DFT results

formula	system	functional	remark	result
disordered RuO2/Ru(0001) with 3.8 OH nm⁻², a stand-in for ruthenium's native oxide	reaction HfCl4 → HfCl3* + Cl*, A = 1.57 nm² per cell	r²SCAN+rVV10	this method missed its lab check on barriers; from a constrained structure, not a true saddle; includes a change of the surface's moments; one patch of a glass that a learned potential made	activation barrier from the adsorbed state 0.27 eV
fluorinated monoclinic HfO2(-111), with 18.3 F per nm²	ligand transfer F* + GeCl4 → Cl* + GeFCl3, which hands Cl to a top Hf atom (originally bonded to 5 F and 3 O), 1.31 nm² cell	ωB97M-V//r²SCAN+rVV10	r2SCAN+rVV10 missed its lab check on barriers; the starting site has a lower form; the surface is metastable, as it has a lower form	activation energy from the adsorbed state 1.04 eV; transition-state energy relative to the separated reactants 0.52 eV; E_TS − E_products(ads) 0.44 eV
pristine Mo(110)	reaction CHO2* → CHO* + O* at a full inhibitor layer of HCOOH (bound by HCOOH → CHO2* + ½ H2; 7.2 per nm²), A = 1.54 nm² per cell	r²SCAN+rVV10	this method missed its lab check on layers' densities and losses	activation energy (E_act) 1.71 eV
α-cristobalite SiO2(101) terminated by 4.9 non-geminal single silanol groups per nm²	reaction O-Hf(OiPr)3* + H2O → O-Hf(OH)(OiPr)2* + iPrOH (co-reactant's ligand exchange; following O-H* + Hf(OiPr)4 → O-Hf(OiPr)3* + iPrOH; the grafted Hf is bonded to one O and one OH of the surface), A = 1.63 nm² per surface cell	RPBE//r²SCAN+rVV10	r2SCAN+rVV10 missed its lab check on barriers; the reference surface relaxed to a lower form	activation energy from the adsorbed state 0.53 eV; transition-state energy relative to the separated reactants 0.23 eV; barrier for the back reaction of the adsorbed products 0.28 eV; effective energy barrier including the desorption step (largest climb from any state to any later state) 0.53 eV